DFT results

Within r2SCAN+rVV10, O6Si2SnZn (R-3, No. 148) is found to have a hole mass (harmonic mean over directions) of 0.769 m_e. BeLiP (P63/mmc, No. 194) was studied in DFT (r2SCAN), where its mean electron mass equals 0.31 m_e. Within mBEEF, SeTe5Ti3 (P3m1, No. 156) is found to have a density of states within about 0.2 eV of the Fermi level of 0.418 states/eV per atom. Within DFT-LDA, Cl4S2Sc4SeTe (Cm, No. 8) is found to have a hole mass (harmonic mean over directions) of 0.623 m_e. Within hybrid DFT (HSE06), Ti3Mo13 (Amm2) is found to have a calculated band gap of 0.00 eV. Within DFT (PBEsol), AlInS3 (P63/mmc, No. 194) (-1% biaxial strain parallel to (10-10)) (remark: doubtful) is found to have a mean electronic relative permittivity of 7.637 and a long-wavelength refractive index (mean over directions) of 2.764. Within HSE06+D3, BiF5N2 (Immm, No. 71) (+3% biaxial strain parallel to (100)) is found to have a longest distance from Bi to its first shell of neighbours of 2.133 Å and a strain normal to the (100) plane of -0.140 %. Within BEEF-vdW, CoO6RuSr (P-31m, No. 162) is found to have a net moment of 0.20 μB/atom. Within CAM-B3LYP, CuAs2O6 (P-1) is found to have a largest spin moment on one atom of 0.730 μB. Within DFT-LDA, MgZnSe2 (P-6m2) is found to have a shear modulus (Hill average) of 18.70 GPa, a Young's modulus (Hill average) of 51.05 GPa, an elastic constant C11 of 89.28 GPa, an elastic constant C12 of 70.50 GPa, an elastic constant C13 of 37.49 GPa and an elastic constant C33 of 100.2 GPa. CaGaSSb (R3m, No. 160) was studied in DFT (r2SCAN) (remark: doubtful), where its hole mass (harmonic mean over directions) equals 0.174 m_e. Ga4O8Ti (C2/m, No. 12) (2 GPa) was studied in DFT (r2SCAN), where its hole mass (harmonic mean over directions) equals 3.150 m_e.